compound & symmetry & system & theory & remark & result \\
\hline
Ba$_{2}$NiSi$_{3}$ & P$\bar{6}$2m, hexagonal & - & DFT-r2SCAN & - & D(E) averaged from about 0.4 eV below to about 0.4 eV above E$_{F}$ 0.343 states/eV per atom \\
Ba$_{4}$AgAu$_{2}$Bi & R3m, rhombohedral & ordered, space group R3m, 25% unlike pairs & HSE12s & - & D(E) averaged from about 0.4 eV below to about 0.4 eV above E$_{F}$ 0.538 states/eV per atom \\
HfCo$_{6}$Ge$_{6}$ & P6/mmm, hexagonal & (10$\bar{1}$0) biaxial strain, ε = -1.6% & DFT-PBEsol & - & D(E) averaged from about 0.4 eV below to about 0.4 eV above E$_{F}$ 0.672 states/eV per atom; E$_{strained}$ − E$_{unstrained}$ 9.149 meV/atom; average in-plane normal stress (+ tensile, − compressive) -7.414 GPa \\
FePd$_{8}$Cu$_{2}$ & C2/m, monoclinic & - & DFT-r2SCAN & - & D(E) averaged from about 0.4 eV below to about 0.4 eV above E$_{F}$ 0.806 states/eV per atom; spin polarisation of the electronic states near the Fermi level -29.39 %; largest atomic spin magnetic moment 3.627 μB \\
CrIn2Se2S2 & Imma & spins ferromagnetic & vdW-DF2 & - & D(E) averaged from about 0.4 eV below to about 0.4 eV above E$_{F}$ 0.378 states/eV per atom; spin polarisation of the electronic states near the Fermi level -1.72 %; largest atomic spin magnetic moment 3.068 μB \\
TaNb$_{2}$Si$_{6}$ & I2$_{1}$2$_{1}$2$_{1}$, orthorhombic & ordered, space group I212121, 33% unlike pairs & vdW-DF-cx & - & D(E) averaged from about 0.4 eV below to about 0.4 eV above E$_{F}$ 0.315 states/eV per atom \\
NbMoRu$_{2}$Co$_{2}$ & Cm, monoclinic & (001) biaxial strain, ε = -1% & DFT-r2SCAN & - & D(E) averaged from about 0.4 eV below to about 0.4 eV above E$_{F}$ 1.000 states/eV per atom \\
CaCePd2As2 & Pmma & -2.4% axial strain in the [001] direction & OFR2 & - & D(E) averaged from about 0.4 eV below to about 0.4 eV above E$_{F}$ 0.685 states/eV per atom; spin polarisation of the electronic states near the Fermi level 51.55 %; largest atomic spin magnetic moment 0.611 μB \\
HfMoZr$_{4}$N$_{6}$ & Pm, monoclinic & +2.4% axial strain along [001] at fixed cross-section & DFT-PBEsol & - & D(E) averaged from about 0.4 eV below to about 0.4 eV above E$_{F}$ 0.341 states/eV per atom; E$_{strained}$ − E$_{unstrained}$ 8.764 meV/atom; uniaxial stress (tension positive) 10.03 GPa \\
ordered Zr$_{0.5}$Ti$_{1.5}$B & P$\bar{1}$, triclinic & (100) biaxial strain, ε = -0.75% & DFT-r2SCAN & - & D(E) averaged from about 0.4 eV below to about 0.4 eV above E$_{F}$ 0.680 states/eV per atom; E$_{strained}$ − E$_{unstrained}$ 1.659 meV/atom; average in-plane normal stress (+ tensile, − compressive) -2.572 GPa \\
Fe$_{9}$Mo$_{3}$Co$_{2}$ & Amm2, orthorhombic & at 15 gigapascals & DFT-r2SCAN & doubtful & D(E) averaged from about 0.4 eV below to about 0.4 eV above E$_{F}$ 0.621 states/eV per atom; spin polarisation of the electronic states near the Fermi level 5.17 %; largest atomic spin magnetic moment 2.967 μB \\
CoFe7B4 & Amm2 & - & OFR2 & - & D(E) averaged from about 0.4 eV below to about 0.4 eV above E$_{F}$ 0.716 states/eV per atom; spin polarisation of the electronic states near the Fermi level -19.59 %; largest atomic spin magnetic moment 2.084 μB \\
Tl$_{2}$SbBi & P$\bar{4}$m2, tetragonal & - & DFT-PBEsol & - & D(E) averaged from about 0.4 eV below to about 0.4 eV above E$_{F}$ 0.210 states/eV per atom \\
Ca$_{2}$SiTe$_{4}$ & Imma, orthorhombic & ordered, space group Imma, 62% unlike pairs & DFT-PBEsol & - & D(E) averaged from about 0.4 eV below to about 0.4 eV above E$_{F}$ 0.301 states/eV per atom; total-energy difference E − E(ordered Cmmm) 154.9 meV/atom \\
Sn$_{9}$Si$_{2}$C & P3m1, trigonal & -2.4% strain applied along the [1$\bar{1}$00] axis & DFT-HSE06 & - & D(E) averaged from about 0.4 eV below to about 0.4 eV above E$_{F}$ 0.135 states/eV per atom \\
Nb$_{5}$B$_{6}$ & Cmmm, orthorhombic & (001) biaxial strain, ε = +0.5% & DFT-PBEsol & - & D(E) averaged from about 0.4 eV below to about 0.4 eV above E$_{F}$ 0.284 states/eV per atom; E$_{strained}$ − E$_{unstrained}$ 0.907 meV/atom; average in-plane normal stress (+ tensile, − compressive) 2.877 GPa \\
BeAu$_{2}$GeSe$_{4}$ & Ama2, orthorhombic & - & DFT-r2SCAN & - & D(E) averaged from about 0.4 eV below to about 0.4 eV above E$_{F}$ 0.373 states/eV per atom \\
Ni3Ag5 & Cmmm & spins ferromagnetic & DFT-PBEsol & - & D(E) averaged from about 0.4 eV below to about 0.4 eV above E$_{F}$ 1.234 states/eV per atom; largest atomic spin magnetic moment 0.259 μB \\
MnCo2Al & Fm-3m & - & WC & doubtful: the average over energy may be far from the value at the Fermi level itself, and can even change the other way & D(E) averaged from about 0.4 eV below to about 0.4 eV above E$_{F}$ 0.758 states/eV per atom \\
Zr2NbSnS8 & P2/m & - & optB88-vdW & - & D(E) averaged from about 0.4 eV below to about 0.4 eV above E$_{F}$ 0.287 states/eV per atom \\
Sc$_{2}$Pd$_{4}$ZnIn & C2/m, monoclinic & ordered R$\bar{3}$m structure & BEEF-vdW & - & D(E) averaged from about 0.4 eV below to about 0.4 eV above E$_{F}$ 0.573 states/eV per atom \\
ordered SnSe$_{1.5}$Te$_{0.5}$ & P$\bar{6}$m2, hexagonal & - & DFT-r2SCAN & - & D(E) averaged from about 0.4 eV below to about 0.4 eV above E$_{F}$ 0.422 states/eV per atom \\
NdRh6Ge4 & P-6m2 & pressurized to 12 GPa & DFT-r2SCAN & - & D(E) averaged from about 0.4 eV below to about 0.4 eV above E$_{F}$ 0.365 states/eV per atom \\
Be$_{5}$Fe & F$\bar{4}$3m, cubic & alternating spin-up and spin-down (111) planes & DFT-r2SCAN & - & D(E) averaged from about 0.4 eV below to about 0.4 eV above E$_{F}$ 0.400 states/eV per atom; largest atomic spin magnetic moment 2.194 μB; total energy with respect to the ferromagnetically initialised solution -45.51 meV per Fe atom \\
Ti$_{6}$O & P$\bar{3}$1c, trigonal & ε$_{biax}$ = +3.6% in the (10$\bar{1}$0) plane, all other strains zero & DFT-r2SCAN & - & D(E) averaged from about 0.4 eV below to about 0.4 eV above E$_{F}$ 0.840 states/eV per atom; E$_{strained}$ − E$_{unstrained}$ 34.42 meV/atom; average in-plane normal stress (+ tensile, − compressive) 9.694 GPa \\
MgAgZn2Se4 & Ama2 & - & rev-vdW-DF2 & - & D(E) averaged from about 0.4 eV below to about 0.4 eV above E$_{F}$ 0.397 states/eV per atom \\
La$_{3}$Ni$_{2}$N$_{6}$ & I4/mmm, tetragonal & - & AM05 & - & D(E) averaged from about 0.4 eV below to about 0.4 eV above E$_{F}$ 0.688 states/eV per atom \\
TaNb$_{3}$As$_{4}$Se$_{4}$ & C2, monoclinic & at 2.5 gigapascals & HSEsol & - & D(E) averaged from about 0.4 eV below to about 0.4 eV above E$_{F}$ 0.396 states/eV per atom \\
VSnS$_{3}$Se & Ima2, orthorhombic & (001) biaxial strain, ε = +1% & DFT-PBEsol & - & D(E) averaged from about 0.4 eV below to about 0.4 eV above E$_{F}$ 0.515 states/eV per atom; spin polarisation of the electronic states near the Fermi level 27.06 %; largest atomic spin magnetic moment 0.756 μB; E$_{strained}$ − E$_{unstrained}$ 0.839 meV/atom; average in-plane normal stress (+ tensile, − compressive) 0.620 GPa \\
Ti$_{3}$VS$_{3}$Se$_{5}$ & P3m1, trigonal & +3% axial strain along [1$\bar{1}$00] at fixed cross-section & BEEF-vdW & - & D(E) averaged from about 0.4 eV below to about 0.4 eV above E$_{F}$ 0.510 states/eV per atom; spin polarisation of the electronic states near the Fermi level 0.64 %; largest atomic spin magnetic moment 1.129 μB \\
ZrNbFe$_{2}$P$_{2}$ & Pmn2$_{1}$, orthorhombic & - & optB88-vdW & doubtful: the average over energy may be far from the value at the Fermi level itself, and can even change the other way & D(E) averaged from about 0.4 eV below to about 0.4 eV above E$_{F}$ 0.648 states/eV per atom \\
Ni$_{2}$Cu$_{5}$ & C2/c, monoclinic & fixed Pd$_{2}$Cu$_{5}$ cell & vdW-DF2 & - & D(E) averaged from about 0.4 eV below to about 0.4 eV above E$_{F}$ 0.823 states/eV per atom \\